DFT results

La3LuS3Se3Y2 [Cm, #8] was studied in DFT (PBEsol), where its v_L (polycrystal) equals 4.691 km s⁻¹, its polycrystalline transverse sound velocity equals 2.537 km s⁻¹ and its Debye temperature derived from elastic moduli equals 294.8 K.
Within DFT (PBEsol), Al3Ba2InSe4Te4 [Pm, #6] is found to have a v_L (polycrystal) of 2.994 km s⁻¹, a polycrystalline transverse sound velocity of 1.665 km s⁻¹ and a Debye temperature derived from elastic moduli of 173.9 K.
BaCaAuAs [F-43m] was studied in PET-OMAD-S (machine-learned potential), where its v_L (polycrystal) equals 3.122 km s⁻¹, its polycrystalline transverse sound velocity equals 1.549 km s⁻¹ and its Debye temperature derived from elastic moduli equals 172.9 K.
Within revPBE0+SOC, Al2AsGa2PSb2 [C2, #5] is found to have a v_L (polycrystal) of 5.185 km s⁻¹, a polycrystalline transverse sound velocity of 3.027 km s⁻¹ and a Debye temperature derived from elastic moduli of 340.1 K.
Within DFT (PBEsol), Al6PtRu5 [C2/m, #12] (remark: doubtful: it relaxed to a cell whose proportions differ from the given one's by over 8%) is found to have a v_L (polycrystal) of 6.448 km s⁻¹, a polycrystalline transverse sound velocity of 3.587 km s⁻¹ and a Debye temperature derived from elastic moduli of 502.5 K.
HgNa2S3SeSn [P1, #1] was studied in DFT (r2SCAN), where its v_L (polycrystal) equals 3.123 km s⁻¹, its polycrystalline transverse sound velocity equals 1.389 km s⁻¹ and its Debye temperature derived from elastic moduli equals 153.9 K.
Within PET-OMAD-S (machine-learned potential), TaRu2Cu [Fm-3m] is found to have a v_L (polycrystal) of 5.040 km s⁻¹, a polycrystalline transverse sound velocity of 2.344 km s⁻¹ and a Debye temperature derived from elastic moduli of 326.5 K.
Within MACE-MPA-0 (machine-learned potential), GeMg4O8Sn [F-43m, #216] is found to have a v_L (polycrystal) of 7.647 km s⁻¹, a polycrystalline transverse sound velocity of 4.222 km s⁻¹ and a Debye temperature derived from elastic moduli of 627.8 K.
ZrNiSi [C2/m] was studied in DFT (PBEsol), where its v_L (polycrystal) equals 6.332 km s⁻¹, its polycrystalline transverse sound velocity equals 3.257 km s⁻¹ and its Debye temperature derived from elastic moduli equals 443.6 K.
Within SevenNet-0 (machine-learned potential), lithium rubidium sulphate [F-43m, #216] is found to have a v_L (polycrystal) of 4.607 km s⁻¹, a polycrystalline transverse sound velocity of 2.226 km s⁻¹ and a Debye temperature derived from elastic moduli of 290.0 K.
Within DFT (PBEsol), antiperovskite NSbSr3 [Pm-3m, #221] is found to have a v_L (polycrystal) of 4.655 km s⁻¹, a polycrystalline transverse sound velocity of 2.915 km s⁻¹ and a Debye temperature derived from elastic moduli of 317.8 K.
Within DFT (PBEsol), Al2SSe3Sn2 [Fmm2, #42] is found to have a v_L (polycrystal) of 3.663 km s⁻¹, a polycrystalline transverse sound velocity of 1.931 km s⁻¹ and a Debye temperature derived from elastic moduli of 220.4 K.
Within hybrid DFT (HSE06), CoLa2MnSi6 [Amm2, #38] is found to have a v_L (polycrystal) of 6.263 km s⁻¹, a polycrystalline transverse sound velocity of 3.649 km s⁻¹ and a Debye temperature derived from elastic moduli of 470.3 K.
Within SevenNet-0 (machine-learned potential), CuNbTi2 [Fm-3m, #225] is found to have a v_L (polycrystal) of 4.715 km s⁻¹, a polycrystalline transverse sound velocity of 1.225 km s⁻¹ and a Debye temperature derived from elastic moduli of 165.5 K.
Within PET-OMAD-S (machine-learned potential), AgCa3Sr [Pm-3m, #221] is found to have a v_L (polycrystal) of 3.698 km s⁻¹, a polycrystalline transverse sound velocity of 1.951 km s⁻¹ and a Debye temperature derived from elastic moduli of 190.6 K.
Fe2MnNi [R-3m, #166] was studied in DFT (PBEsol) (remark: doubtful), where its v_L (polycrystal) equals 6.659 km s⁻¹, its polycrystalline transverse sound velocity equals 3.873 km s⁻¹ and its Debye temperature derived from elastic moduli equals 587.8 K.
ordered Ta0.5Nb2.5N5 [Cm, #8] was studied in DFT (PBEsol), where its v_L (polycrystal) equals 7.472 km s⁻¹, its polycrystalline transverse sound velocity equals 3.775 km s⁻¹ and its Debye temperature derived from elastic moduli equals 540.5 K.
F3Mg3N [Pm-3m, #221] was studied in PET-OMAD-S (machine-learned potential), where its v_L (polycrystal) equals 8.448 km s⁻¹, its polycrystalline transverse sound velocity equals 5.189 km s⁻¹ and its Debye temperature derived from elastic moduli equals 773.2 K.
Cd2MgTe4Zn [Pm, #6] was studied in DFT (PBEsol), where its v_L (polycrystal) equals 3.406 km s⁻¹, its polycrystalline transverse sound velocity equals 1.668 km s⁻¹ and its Debye temperature derived from elastic moduli equals 175.0 K.
Within HSE12s, TiPdCoGa [F-43m] (remark: doubtful: the cell is unstable against strain in DFT) is found to have a v_L (polycrystal) of 5.568 km s⁻¹, a polycrystalline transverse sound velocity of 2.969 km s⁻¹ and a Debye temperature derived from elastic moduli of 408.7 K.
CoMoNb2 [P4/mmm, #123] was studied in DFT (PBEsol), where its v_L (polycrystal) equals 5.579 km s⁻¹, its polycrystalline transverse sound velocity equals 2.683 km s⁻¹ and its Debye temperature derived from elastic moduli equals 363.1 K.
K2PRb [Fm-3m, #225] was studied in PET-MAD-S 1.6 (machine-learned potential), where its v_L (polycrystal) equals 3.285 km s⁻¹, its polycrystalline transverse sound velocity equals 1.635 km s⁻¹ and its Debye temperature derived from elastic moduli equals 172.3 K.
Nb3W [Fm-3m, #225] was studied in PET-MAD-S 1.6 (machine-learned potential), where its v_L (polycrystal) equals 4.034 km s⁻¹, its polycrystalline transverse sound velocity equals 1.623 km s⁻¹ and its Debye temperature derived from elastic moduli equals 210.6 K.
Within DFT (PBEsol), BeSeTeZn [Pmc21, #26] is found to have a v_L (polycrystal) of 4.495 km s⁻¹, a polycrystalline transverse sound velocity of 2.530 km s⁻¹ and a Debye temperature derived from elastic moduli of 298.7 K.
Ga4La2Lu3Zr [C222, #21] was studied in DFT (PBEsol), where its v_L (polycrystal) equals 3.808 km s⁻¹, its polycrystalline transverse sound velocity equals 2.128 km s⁻¹ and its Debye temperature derived from elastic moduli equals 242.8 K.
Within DFT (PBEsol), CdMgSeTe2Zn [C2, #5] is found to have a v_L (polycrystal) of 3.628 km s⁻¹, a polycrystalline transverse sound velocity of 1.773 km s⁻¹ and a Debye temperature derived from elastic moduli of 191.9 K.
Within DFT (PBEsol), BeMg3S2SeTe [Cm, #8] is found to have a v_L (polycrystal) of 5.027 km s⁻¹, a polycrystalline transverse sound velocity of 2.448 km s⁻¹ and a Debye temperature derived from elastic moduli of 286.2 K.
Within DFT (PBEsol), As2Cd3HgP2Sb4 [Cm, #8] is found to have a v_L (polycrystal) of 2.947 km s⁻¹, a polycrystalline transverse sound velocity of 1.451 km s⁻¹ and a Debye temperature derived from elastic moduli of 169.2 K.
CaYCuZn [F-43m] was studied in PET-OMat-S (machine-learned potential), where its v_L (polycrystal) equals 4.076 km s⁻¹, its polycrystalline transverse sound velocity equals 2.195 km s⁻¹ and its Debye temperature derived from elastic moduli equals 258.8 K.
aluminium orthovanadate [F-43m, #216] was studied in PET-OMat-S (machine-learned potential), where its v_L (polycrystal) equals 8.471 km s⁻¹, its polycrystalline transverse sound velocity equals 3.734 km s⁻¹ and its Debye temperature derived from elastic moduli equals 449.2 K.
Hf2N2NbV [Pm, #6] was studied in DFT (PBEsol), where its v_L (polycrystal) equals 5.931 km s⁻¹, its polycrystalline transverse sound velocity equals 3.337 km s⁻¹ and its Debye temperature derived from elastic moduli equals 466.9 K.
K5RbTe2F2 [I4/mmm] was studied in DFT (PBEsol), where its v_L (polycrystal) equals 3.566 km s⁻¹, its polycrystalline transverse sound velocity equals 2.114 km s⁻¹ and its Debye temperature derived from elastic moduli equals 226.5 K.